Computed values

At the PBEsol level, PtSrAs (P-6m2, no. 187) (remark: doubtful) shows an ab-plane electron-phonon resistivity at room temperature of 25.07 μΩ·cm, a 300 K lattice-scattering resistivity along c of 184.0 μΩ·cm and an e-ph coupling constant of 0.694.
According to HSE06, Ni$_2$VSi$_3$ (P-4m2, no. 115) has an electronic density of states near the Fermi level (within about 0.2 eV) of 0.420 states/eV per atom, a polycrystalline shear modulus in the Voigt-Reuss-Hill approximation of 55.43 GPa, a VRH-averaged elastic modulus E of 151.0 GPa, an elastic stiffness coefficient c$_{11}$ of 308.9 GPa, an elastic stiffness coefficient c$_{12}$ of 103.8 GPa and an elastic stiffness coefficient c$_{13}$ of 138.9 GPa.
At the r2SCAN+D3(BJ)-ATM level, V$_2$ScLuO$_8$ (I-4, no. 82) shows a hole effective mass (harmonic mean over directions) of 1.966 mₑ, a highest zone-center phonon frequency of the computed cell of 843.6 cm^-1 and a mixing enthalpy with respect to I41/a LuVO$_4$ and I41/a ScVO$_4$ of 6.058 meV atom⁻¹.
According to r²SCAN, CdBa$_2$TeO$_6$ (Fm-3m, no. 225) has a volume per atom of 14.7 Å³/atom.
At the PET-OMAD-S (machine-learned potential) level, SnGaTi$_4$ (P-6m2, no. 187) (-3% biaxial strain in the (11-20) plane) (remark: without LO-TO splitting) shows a maximum zone-center phonon frequency (no LO-TO splitting) of 342 cm^-1.
According to HSEsol, Cu2YGaSe4 (I-42m) has a calculated E$_g$ of 2.05 eV.
According to WC, ZrNbSi (Ima2) has a calculated E$_g$ of 0.00 eV.
At the PBEsol level, ZnZr$_3$C (Pm-3m, no. 221) (remark: without LO-TO splitting) shows a maximum zone-center phonon frequency (no LO-TO splitting) of 631 cm^-1.